Simulation summary

Compound & Symmetry & Functional & ρ [g/cc] & Atomization energy per atom [eV per atom] & N(E$_F$) [per eV per atom] \\
\hline
calcium dodecaboride & Fm$\bar{3}$m & r2SCAN & 2.67 & 6.02 & 0.013 \\